{"compound": "Si3N4", "system": "knocked-on silicon atom, β-Si3N4 structure, bonded to 4 N, 182-atom cell at 0 K, kicked along [0.23 0.03 -0.26 1], 60° from pointing at a bonded neighbour, on a line that passes 1.2 Å from the N atom 3.4 Å ahead, one trajectory after a recoil of 35.7 eV", "method": "r2SCAN", "remark": "not checked against measurements; run without spin, though a magnetic state lies lower", "total formation energy of the relaxed residual defects [eV]": 14.77}
{"compound": "densified non-crystalline SiO2", "system": "one N2 molecule, at one cell's lowest site, centred 2.83 Å from the nearest atom of the undisturbed glass, closest contact N to O 2.70 Å, at rest", "method": "r2SCAN+rVV10", "remark": "the glass is a bond-switching model", "highest harmonic frequency from the guest-only partial Hessian [cm^-1]": 2490, "harmonic wavenumber ν̃ of the 2nd highest guest mode in a rigid glass matrix [cm^-1]": 210, "3rd highest harmonic frequency of the guest (host atoms fixed) [cm^-1]": 190, "4th highest harmonic frequency from the guest-only partial Hessian [cm^-1]": 130, "5th highest harmonic frequency from the guest-only partial Hessian [cm^-1]": 100, "6th highest harmonic frequency from the guest-only partial Hessian [cm^-1]": 70}
{"compound": "aqueous conversion of [MgF(OH)(H2O)4] (distorted octahedral, singlet) to [MgF(OH)(H2O)2] (tetrahedral, singlet)", "system": "balanced by liquid water", "method": "r2SCAN-D4/SMD//B3LYP-D4 with no outer waters", "remark": "not checked against measurements", "ΔG° at 25 °C [kJ mol⁻¹]": 4.5}
{"compound": "reaction Rh(cod)(Cp)* + O* → Rh(cod)* + cyclo[CH(O)CHCHCHCH]* on Rh(111) precovered with 5.1 O per nm²", "system": "1.57 nm² cell, cod: 1,5-cyclooctadiene", "method": "harmonic transition-state theory on optB88-vdW//rev-vdW-DF2", "remark": "the same calculation in rev-vdW-DF2 missed its lab check on clean surfaces' barriers; the path may rise further; only an estimate, as no saddle converged; may be too fast, as any rise to the separated fragments isn't counted", "log10 of the site-normalized forward rate constant in s⁻¹ at unit coverages, 200 °C": 0.1, "log10 of the site-normalized forward rate constant in s⁻¹ at unit coverages, 300 °C": 2.2, "log10 of the site-normalized forward rate constant in s⁻¹ at unit coverages, 400 °C": 3.7}
{"compound": "an isolated pair of neutral B and Y atoms", "system": "lowest electronic state found, classical scattering by the repulsive part of the potential, by centre-of-mass energy", "method": "scalar-relativistic MP2", "remark": "not checked against measurements", "momentum-transfer cross section at 100 eV [Å²]": 2.42, "momentum-transfer cross section at 300 eV [Å²]": 1.35, "momentum-transfer cross section at 1000 eV [Å²]": 0.597, "momentum-transfer cross section at 3000 eV [Å²]": 0.247}
{"compound": "an isolated pair of neutral Cl and Os atoms", "system": "lowest electronic state found, relative to the separate atoms", "method": "scalar-relativistic LDA", "remark": "not checked against measurements", "interaction potential at an internuclear distance of 0.7 Å [eV]": 569.1, "interaction potential at an internuclear distance of 0.8 Å [eV]": 342.5, "interaction potential at an internuclear distance of 0.9 Å [eV]": 207.5}
{"compound": "SiCl2N(CH3)2(ads) on Si-terminated MoSi2(112), tetragonal phase", "method": "rev-vdW-DF2", "shortest N–Si bond length between adsorbate and surface [angstrom]": 1.94, "shortest Si–Mo bond length between adsorbate and surface [angstrom]": 2.50, "minimum Si(ads)-Si(surf) bond distance [angstrom]": 2.64, "carbon–nitrogen bond length in the adsorbate [angstrom]": 1.49, "nitrogen–silicon bond length in the adsorbate [angstrom]": 1.92, "r_max(Si–Cl), adsorbate-internal bonds [angstrom]": 2.13}
{"compound": "GaN", "system": "In atom occupying a Ga lattice site adjacent to H at an interstitial site, charge -1, Cs symmetry, local vibrational mode: the 3rd highest of 3", "method": "r2SCAN", "fractional contribution of the defect's hydrogen atom to the kinetic energy of the mode": 0.94, "polar angle θ of the displacement relative to c (defect H) [deg]": 8}
{"compound": "amorphous InGaZnO4 of low density (5.24 g/cm³)", "system": "O atom (bonded to 2 In and 1 Zn; 3.63 Å from the defect) at interstitial H (charge +1; as a hydroxyl; nearest metals In at 2.6 Å, Zn at 2.7 Å, Zn at 2.7 Å, Zn at 2.7 Å and Ga at 3.3 Å)", "method": "HSE06 on r2SCAN geometries", "remark": "such values missed their lab check; a learned potential made the glass", "¹⁷O C_Q [MHz]": 5.56}
{"compound": "gaseous Zr(SH)2⁺", "system": "doublet, cation of: bis(sulfanyl)zirconium", "method": "ωB97X-D3(BJ)", "shortest Zr–S bond length (central atom to ligand) [angstrom]": 2.309, "maximum centre-to-ligand Zr–S distance [angstrom]": 2.336, "sulfur–zirconium–sulfur angle [deg]": 102}
{"compound": "gas-phase dissociative ionization e⁻ + GaCl2(OiPr) → GaCl(OiPr)⁺ + Cl + 2 e⁻", "method": "PBE0-D3(BJ)//ωB97X-D3(BJ)", "remark": "not checked against measurements", "thermodynamic threshold energy at 0 K [eV]": 11.59}
{"compound": "adsorbed NH3 on bare Pd(111)", "system": "coverage 0.95 per nm², intact", "method": "RPA@PBEsol//r2SCAN+rVV10", "remark": "this method missed its lab check", "E_slab+ads − E_slab − E_ads,free [eV]": -0.89}